DFT results

1. Ga4PSb3 [Cmmm, #65]: HSE06 density of states within about 0.2 eV of the Fermi level 0.429 states/eV per atom
2. rhombohedral Ni3C: HSEsol density of states within about 0.2 eV of the Fermi level 0.361 states/eV per atom
3. SnSe2 [R3m]: r2SCAN+D3(BJ) density of states within about 0.2 eV of the Fermi level 0.249 states/eV per atom, mean Fermi velocity 4.343 10⁵ m/s
4. HfNbCSi [Pmn21, #31]: r2SCAN density of states within about 0.2 eV of the Fermi level 0.465 states/eV per atom
5. WRh2Cu intermetallic [I4/mmm, #139]: r2SCAN+rVV10 density of states within about 0.2 eV of the Fermi level 0.414 states/eV per atom, mean Fermi velocity 5.921 10⁵ m/s
6. Ba2SrCa intermetallic [P4mm, #99]: LDA density of states within about 0.2 eV of the Fermi level 1.276 states/eV per atom, mean Fermi velocity 2.240 10⁵ m/s
7. Sr2CuZn intermetallic [R3m, #160], at the lattice parameters of Ba2CuZn: rVV10 density of states within about 0.2 eV of the Fermi level 0.683 states/eV per atom, mean Fermi velocity 5.090 10⁵ m/s
8. CaAg2 intermetallic [Imma, #74], under biaxial strain of -3% in the (010) plane: r2SCAN density of states within about 0.2 eV of the Fermi level 0.377 states/eV per atom, energy relative to the unstrained cell 17.62 meV/atom, mean in-plane stress, positive in tension -4.206 GPa
9. Ti3S3Se2Te [P3m1, #156]: TASK density of states within about 0.2 eV of the Fermi level 0.457 states/eV per atom
10. Y4Sn2N [I4/mmm], on the lattice of Y4Ge2N: LDA density of states within about 0.2 eV of the Fermi level 0.706 states/eV per atom
11. niobium aluminum carbide (Nb2AlC) [R-3m, #166]: AM05 density of states within about 0.2 eV of the Fermi level 0.539 states/eV per atom, mean Fermi velocity 4.134 10⁵ m/s
12. 1T-TiTe2 [P-3m1]: SCAN+rVV10 density of states within about 0.2 eV of the Fermi level 0.432 states/eV per atom, mean Fermi velocity 4.093 10⁵ m/s